First-principles data

Experimentally, unstrained RuAl (CsCl type (B2), Pm-3m) has a density of 7.87 g/cm³ (theoretical density). When CsCl-type ruthenium monoaluminide (biaxial ε_∥ = +0.8%, (110) plane) is calculated with r²SCAN, the crystal density is 7.934 g/cm^3, the average distance from each atom to its closest neighbor is 2.580 angstrom, the distance from ruthenium to the closest atom in its first coordination shell is 2.580 angstrom, the longest Ru bond length in the first coordination shell is 2.603 angstrom and the ε_zz (z normal to the (110) plane) is -0.547 %.
We ran PBEsol on CoAl8 in No. 139 and found that its crystal density is 3.393 g/cm^3, its average distance from each atom to its closest neighbor is 2.662 angstrom, its unit-cell edge length a is 8.339 angstrom, its unit cell dimension c is 3.868 angstrom and its mean distance d_avg of the 12 nearest atoms from the Al site is 2.777 angstrom.
When W3SnSe8 in No. 187 is calculated with r2SCAN+D3(BJ), the crystal density is 8.284 g/cm^3, the average distance from each atom to its closest neighbor is 2.583 angstrom, the unit-cell edge length a is 3.387 angstrom, the unit cell dimension c is 26.27 angstrom and the mean distance d_avg of the 6 nearest atoms from the Sn site is 2.684 angstrom.
When Cd2PCl in No. 160 is calculated with r²SCAN, the crystal density is 4.314 g/cm^3, the average distance from each atom to its closest neighbor is 2.537 angstrom, the unit-cell edge length a is 4.321 angstrom, the unit cell dimension c is 20.80 angstrom and the mean distance d_avg of the 4 nearest atoms from the P site is 2.489 angstrom.
When HfSi5N8 in No. 216 is calculated with PBEsol, the crystal density is 5.590 g/cm^3, the average distance from each atom to its closest neighbor is 1.859 angstrom, the unit-cell edge length a is 8.001 angstrom and the mean distance d_avg of the 4 nearest atoms from the Hf site is 1.963 angstrom.
We ran r²SCAN on Sc5Al in No. 189 and found that its crystal density is 3.035 g/cm^3, its average distance from each atom to its closest neighbor is 3.093 angstrom, its unit-cell edge length a is 5.599 angstrom, its unit cell dimension c is 5.073 angstrom and its mean distance d_avg of the 12 nearest atoms from the Sc site is 3.200 angstrom.
We ran r²SCAN on Au4Zn4Ge in I4/mmm and found that its crystal density is 12.83 g/cm^3, its average distance from each atom to its closest neighbor is 2.772 angstrom, its unit-cell edge length a is 8.571 angstrom, its unit cell dimension c is 3.955 angstrom and its mean distance d_avg of the 12 nearest atoms from the Zn site is 2.819 angstrom.
We ran r²SCAN on HfPtGe in No. 186 and found that its crystal density is 14.01 g/cm^3, its average distance from each atom to its closest neighbor is 2.613 angstrom, its unit-cell edge length a is 4.272 angstrom, its unit cell dimension c is 6.691 angstrom and its shortest Pt–X distance (X any atom) is 2.567 angstrom.